{"formula": "GeBi2Sb2Te7", "sg": "#156", "xc": "r2SCAN+rVV10", "ΔH_f [eV/atom]": -0.17}
{"formula": "HgZn3S3Se", "sg": "#156", "xc": "LDA", "ΔH_f [eV/atom]": -0.67}
{"formula": "Ta2NbSbO10", "sg": "#8", "xc": "PBEsol", "ΔH_f [eV/atom]": -2.49}
{"formula": "As5P3", "sg": "#1", "case": "P1 ordering, 42% unlike pairs", "xc": "rVV10", "ΔH_f [eV/atom]": 0.04}
{"formula": "intermetallic Cu10Au2In3Bi", "sg": "#47", "xc": "MACE-MPA-0 (machine-learned potential)", "ΔH_f [eV/atom]": 0.07}
{"formula": "Hg5Se4Te", "sg": "#160", "xc": "AM05", "remark": "doubtful: it includes the strain energy of another functional's geometry", "ΔH_f [eV/atom]": -0.27}
{"formula": "La5OsSe4 (lanthanum osmium selenide)", "sg": "#87", "xc": "PBEsol", "ΔH_f [eV/atom]": -1.57}
{"formula": "NbS2H", "sg": "R3m", "xc": "rVV10", "ΔH_f [eV/atom]": -0.94}